{"formula": "orthorhombic InAg3Ba3", "sg": "Cmcm, #63", "case": "(010) facet", "xc": "r²SCAN", "vacuum work function [eV]": 2.01}
{"formula": "SrBiO3", "sg": "P21/c", "xc": "HSE06, with r2SCAN's spin-orbit correction", "calculated bandgap of the photodiode absorber [eV]": 1.10}
{"formula": "trigonal CuYTe2", "sg": "P3m1, #156", "xc": "r2SCAN+rVV10", "density [g/cc]": 6.10, "E_hull (compound itself excluded from the hull) [meV per atom]": 29, "energy of cohesion [eV per atom]": 4.42}
{"formula": "monoclinic MgMn2P2O8", "sg": "P21/c, #14", "case": "(100) facet", "xc": "r2SCAN+U", "ionization energy [eV]": 6.84}